First-principles data

With r²SCAN with semicore states, we obtain for an O atom (bonded to 2 Ga and 2 Zn at 1.85 to 2.13 Å) in amorphous Ga-Zn mixed oxide with a molar Ga-to-Zn ratio of 5:1 (quenched sample no. 6, free of defects) (remark: such values missed their lab check; a learned potential made the glass) a ¹⁷O C_Q of 3.66 MHz.
Calculations on an O atom (bonded to 2 In and 2 Zn at 1.96 to 2.20 Å) in a-InGaZnO<sub>4</sub> (cooling rate 3 K/ps) (quenched sample no. 6, free of defects) with r²SCAN with semicore states (remark: such values missed their lab check; a learned potential made the glass) yield a ¹⁷O C_Q of 3.51 MHz.
Calculations on an O atom (bonded to 1 Ga and 3 Zn; 2.97 Å from the defect) at an O vacancy (charge 0; the missing O was bonded to 1 Ga and 2 Zn; nearest metals Zn at 1.3 Å, Ga at 1.6 Å, Zn at 1.7 Å, Zn at 3.4 Å and Ga at 3.5 Å) in amorphous Ga-Zn mixed oxide with a molar Ga-to-Zn ratio of 1:2 with r2SCAN (remark: such values missed their lab check; a learned potential made the glass) yield a ¹⁷O C_Q of -2.02 MHz and an asymmetry parameter of the nuclear quadrupole interaction of 0.48.
Calculations on an O atom (bonded to 1 Ga and 3 Zn; 3.07 Å from the defect) at interstitial H (charge -1; as H on metal; nearest metals Zn at 1.7 Å, In at 2.0 Å, In at 2.8 Å, Zn at 3.1 Å and Ga at 3.4 Å) in amorphous phase of In-Ga-Zn-O with 1:1:2 cation stoichiometry with r2SCAN (remark: such values missed their lab check; a learned potential made the glass; usually not the lowest form at this charge) yield a ¹⁷O C_Q of 4.67 MHz and an asymmetry parameter of the nuclear quadrupole interaction of 0.89.
Calculations on an O atom (bonded to 2 In and 2 Ga; 3.51 Å from the defect) at interstitial H (charge +1; as a hydroxyl; nearest metals Zn at 2.4 Å, In at 2.7 Å, In at 2.8 Å, Zn at 2.9 Å and Ga at 3.2 Å) in amorphous phase of In-Ga-Zn-O with 1:4:1 cation stoichiometry with HSE06 on r²SCAN geometries (remark: such values missed their lab check; a learned potential made the glass) yield a ¹⁷O C_Q of 1.77 MHz.
With HSE06 on r²SCAN geometries, we obtain for an O atom (bonded to 1 In and 2 Ga; 2.97 Å from the defect) at an O vacancy (charge 0; the missing O was bonded to 1 In and 2 Ga; nearest metals Ga at 1.4 Å, In at 2.0 Å, Ga at 2.7 Å, Ga at 2.9 Å and Ga at 3.3 Å) in amorphous In-Ga mixed oxide with a molar In-to-Ga ratio of 1:5 (remark: such values missed their lab check; a learned potential made the glass; the sign means little, as η is near 1) a ¹⁷O C_Q of -4.21 MHz.
Calculations on an O atom (bonded to 4 Zn at 1.98 to 2.27 Å) in amorphous Ga-Zn mixed oxide with a molar Ga-to-Zn ratio of 1:5 (quenched sample no. 5, free of defects) with LAK on r²SCAN geometries (remark: such values missed their lab check; a learned potential made the glass) yield a ¹⁷O C_Q of 3.55 MHz.
Calculations on an O atom (bonded to 4 In at 2.14 to 2.22 Å) (the lower in coupling of 2 such) in amorphous In-Zn mixed oxide with a molar In-to-Zn ratio of 5:1 (quenched sample no. 3, free of defects) with LAK on r²SCAN geometries (remark: such values missed their lab check; a learned potential made the glass) yield a ¹⁷O C_Q of -1.81 MHz.
With LAK on r²SCAN geometries, we obtain for an O atom (bonded to 2 In and 2 Zn; 3.34 Å from the defect) at an O vacancy holding two H (charge +2; as one H on metal and a hydroxyl; the missing O was bonded to 4 In; nearest metals In at 2.2 Å, In at 2.2 Å, In at 2.5 Å, Zn at 3.0 Å and In at 3.1 Å) in amorphous phase of In-Ga-Zn-O with 2:1:3 cation stoichiometry (remark: such values missed their lab check; a learned potential made the glass; includes a lasting rearrangement of the glass) a ¹⁷O C_Q of 3.38 MHz.
Calculations on an O atom (bonded to 1 In and 2 Ga at 1.87 to 2.21 Å) in amorphous phase of In-Ga-Zn-O with 3:2:1 cation stoichiometry (quenched sample no. 7, free of defects) with r²SCAN with semicore states (remark: such values missed their lab check; a learned potential made the glass) yield a ¹⁷O C_Q of 5.70 MHz.
With r2SCAN, we obtain for an O atom (bonded to 4 Zn; 3.39 Å from the defect) at an O vacancy holding one H (charge -1; as H on metal; the missing O was bonded to 1 In, 1 Ga and 2 Zn; nearest metals Ga at 1.5 Å, Zn at 1.9 Å, In at 2.0 Å, Zn at 2.7 Å and Zn at 2.8 Å) in amorphous phase of In-Ga-Zn-O with 5:1:6 cation stoichiometry (remark: such values missed their lab check; a learned potential made the glass; it may ionize in a larger cell; metals trap two of the electrons, and in HSE06 such forms are almost never as stable as charge +1; the sign means little, as η is near 1) a ¹⁷O C_Q of -2.20 MHz and an asymmetry parameter of the nuclear quadrupole interaction of 0.97.
Calculations on an O atom (neighbours Ga at 1.84 Å (which has 4 O), In at 2.03 Å (4 O), In at 2.23 Å (4 O); 3.54 Å from the defect) at an O vacancy (charge 0; the missing O was bonded to 1 In and 2 Ga; nearest metals In at 1.6 Å, Ga at 1.7 Å, Ga at 2.4 Å, Ga at 3.2 Å and Ga at 3.7 Å) in amorphous In-Ga mixed oxide with a molar In-to-Ga ratio of 1:2 with r2SCAN (remark: such values missed their lab check; a learned potential made the glass) yield a ¹⁷O C_Q of 6.16 MHz and an asymmetry parameter of the nuclear quadrupole interaction of 0.42.
With LAK on r²SCAN geometries, we obtain for an O atom (bonded to 1 Ga and 2 Zn at 1.84 to 1.96 Å) (the higher in coupling of 2 such) in amorphous Ga-Zn oxide (Ga:Zn = 1:1) (defect-free, quenched sample 5) (remark: such values missed their lab check; a learned potential made the glass) a ¹⁷O C_Q of 5.49 MHz.
With LAK on r²SCAN geometries, we obtain for an O atom (bonded to 2 Ga and 1 Zn at 1.88 to 2.03 Å) in amorphous phase of In-Ga-Zn-O with 1:2:1 cation stoichiometry (quenched sample no. 5, free of defects) (remark: such values missed their lab check; a learned potential made the glass) a ¹⁷O C_Q of 3.70 MHz.
Calculations on an O atom (bonded to 1 In, 1 Ga and 1 Zn; to 2 In, 1 Ga and 1 Zn without the defect; 2.86 Å from the defect) at an O vacancy (charge +2; the missing O was bonded to 2 In and 1 Ga; nearest metals In at 2.5 Å, Ga at 2.6 Å, In at 2.6 Å, In at 3.2 Å and In at 3.5 Å) in amorphous phase of In-Ga-Zn-O with 4:1:1 cation stoichiometry with r2SCAN (remark: such values missed their lab check; a learned potential made the glass; the sign means little, as η is near 1) yield a ¹⁷O C_Q of -4.26 MHz and an asymmetry parameter of the nuclear quadrupole interaction of 0.95.
Calculations on an O atom (bonded to 4 In at 2.12 to 2.25 Å) in amorphous In-Ga mixed oxide with a molar In-to-Ga ratio of 3:1 (quenched sample no. 8, free of defects) with LAK on r²SCAN geometries (remark: such values missed their lab check; a learned potential made the glass) yield a ¹⁷O C_Q of 2.95 MHz.
With HSE06 on r²SCAN geometries, we obtain for an O atom (bonded to 2 Ga and 2 Zn; 3.91 Å from the defect) at an O vacancy (charge 0; the missing O was bonded to 2 Ga and 1 Zn; nearest metals Ga at 1.0 Å, Ga at 2.0 Å, Zn at 2.4 Å, Zn at 3.1 Å and Zn at 3.6 Å) in amorphous phase of In-Ga-Zn-O with 1:3:6 cation stoichiometry (remark: such values missed their lab check; a learned potential made the glass) a ¹⁷O C_Q of 2.50 MHz.
With r2SCAN, we obtain for an O atom (bonded to 3 In; 3.77 Å from the defect) at interstitial H (charge +1; as a hydroxyl; nearest metals Ga at 2.4 Å, Ga at 2.5 Å, Ga at 2.6 Å, In at 2.8 Å and Zn at 2.8 Å) in amorphous phase of In-Ga-Zn-O with 2:3:1 cation stoichiometry (remark: such values missed their lab check; a learned potential made the glass) a ¹⁷O C_Q of 4.43 MHz and an asymmetry parameter of the nuclear quadrupole interaction of 0.84.
With LAK on r²SCAN geometries, we obtain for an O atom (bonded to 2 In and 2 Ga; to 3 In and 1 Ga without the defect; 2.70 Å from the defect) at interstitial H (charge -1; as H on metal; nearest metals In at 1.8 Å, In at 2.1 Å, Ga at 2.7 Å, In at 3.2 Å and Ga at 3.4 Å) in amorphous In-Ga mixed oxide with a molar In-to-Ga ratio of 1:1 (remark: such values missed their lab check; a learned potential made the glass; usually not the lowest form at this charge; includes a lasting rearrangement of the glass) a ¹⁷O C_Q of 2.40 MHz.
Calculations on an O atom (bonded to 1 In and 3 Zn at 1.97 to 2.26 Å) in amorphous phase of In-Ga-Zn-O with 1:1:4 cation stoichiometry (quenched sample no. 5, free of defects) with r²SCAN with semicore states (remark: such values missed their lab check; a learned potential made the glass) yield a ¹⁷O C_Q of 2.66 MHz.
Calculations on an O atom (bonded to 4 In and 1 Zn; to 3 In and 1 Zn without the defect; 3.10 Å from the defect) at an O vacancy (charge 0; the missing O was bonded to 3 In and 1 Zn; nearest metals In at 1.6 Å, Zn at 1.8 Å, In at 2.0 Å, In at 2.9 Å and In at 3.7 Å) in amorphous In-Zn mixed oxide with a molar In-to-Zn ratio of 2:1 with HSE06 on r²SCAN geometries (remark: such values missed their lab check; a learned potential made the glass; includes a lasting rearrangement of the glass) yield a ¹⁷O C_Q of 1.31 MHz.
Calculations on an O atom (bonded to 3 Ga; 2.84 Å from the defect) at an O vacancy holding one H (charge +1; as H on metal; the missing O was bonded to 3 Ga; nearest metals Ga at 1.9 Å, Ga at 2.1 Å, Ga at 2.1 Å, Ga at 3.0 Å and Ga at 3.2 Å) in Ga<sub>2</sub>O<sub>3</sub> in the amorphous phase with HSE06 on r²SCAN geometries (remark: such values missed their lab check; a learned potential made the glass) yield a ¹⁷O C_Q of 5.73 MHz.
With r2SCAN, we obtain for an O atom (bonded to 3 In; 2.98 Å from the defect) at an O vacancy holding two H (charge +2; as one H on metal and a hydroxyl; the missing O was bonded to 3 In and 1 Ga; nearest metals Ga at 1.8 Å, In at 2.2 Å, In at 2.5 Å, In at 2.8 Å and In at 3.6 Å) in amorphous phase of In-Ga-Zn-O with 10:1:1 cation stoichiometry (remark: such values missed their lab check; a learned potential made the glass; includes a lasting rearrangement of the glass) a ¹⁷O C_Q of 3.77 MHz and an asymmetry parameter of the nuclear quadrupole interaction of 0.27.